Formula; Symmetry; Case; Functional; Calculated band gap [eV]; observed
W2C; Pnnm, #58; -; LDA (VWN); 0.0; W2C (hexagonal): band gap = 0 eV (a metal, no gap)
Ga4C; P-43m, #215; at a pressure of 2 GPa; RPBE; 0.0; -
Zr3TiN4; P4/mmm; -; r2SCAN; 0.0; -
CdPbSe2; P-6m2, #187; -; revTPSS; 0.0; -